When Sr10Mg5W3Mo2O30 (space group I4/m) is calculated with r2SCAN meta-GGA, the volume is 12.3 Å³/atom. When MnZnF4 (space group P2_1/c) is calculated with r²SCAN+U, the mean Bader basin volume (Zn) is 8.7 Å³, the mean Bader basin volume (Mn) is 10.1 Å³ and the mean Bader basin volume (F) is 13.8 Å³. We ran r2SCAN meta-GGA on FeY2Si2 (space group C2/m) and found that its volume is 19.5 Å³/atom. We ran r2SCAN meta-GGA on LaZr2Pd9 (space group P4/mmm) and found that its nearest neighbours (Zr–Pd) is 2.79 Å, its nearest neighbours (Pd–Pd) is 2.81 Å and its nearest neighbours (La–Pd) is 2.87 Å. When AuSbF6 (space group P-1) is calculated with r2SCAN meta-GGA, the elastic constant (C24) is 0.0 GPa, the elastic constant (C25) is -0.9 GPa, the elastic constant (C26) is -1.3 GPa, the elastic constant (C34) is 6.7 GPa, the elastic constant (C35) is -9.6 GPa and the elastic constant (C36) is -8.9 GPa. We ran r²SCAN+rVV10 on Ga2SrAs2 (space group R-3m) and found that its electrons per atom (filled shells, Ga 4s) is 1.1, its band centre from the Fermi level (filled shells, Ga 4s) is -7.52 eV, its electrons per atom (filled shells, Ga 4p) is 1.9, its electrons per atom (filled shells, As 4s) is 1.5, its band centre from the Fermi level (filled shells, As 4s) is -11.67 eV and its electrons per atom (filled shells, As 4p) is 4.0. When PuSe2Cl4 (space group P-1) is calculated with r²SCAN+rVV10, the states at the Fermi level per eV per atom of its element (Pu 6d) is 0.034, the states at the Fermi level per eV per atom of its element (Pu 5f) is 3.77, the states at the Fermi level per eV per atom of its element (Se 4p) is 0.72 and the states at the Fermi level per eV per atom of its element (Cl 3p) is 0.072. When ZnCu2La3 (space group P4/mmm) is calculated with r2SCAN meta-GGA, the colour CIELAB (L*) is 80, the colour CIELAB (a*) is -3, the colour CIELAB (b*) is 1 and the colour CIELAB (C*) is 3.